With phonons at Γ and the response to a field (r2SCAN+rVV10), we obtain for Cd2Zn2Te3Se [C2] a relative permittivity ε_r (static, AMSET input) of 10.5 and a polar phonon effective energy ħω_eff of 23 meV.

With HSE06+D3, we obtain for ZrS2 [P-3m1] a volume per atom of 21.4 Å³ per atom.

Calculations on Ag2CdGeSe4 [I-4] with r²SCAN yield a volume per atom of 26.5 Å³ per atom.

Calculations on ordered CdTe0.8S0.2 [I-4] with r²SCAN yield a density of 5.56 g/cc, an energy relative to the most stable decomposition products of 13 meV per atom and a cohesion energy of 2.34 eV per atom.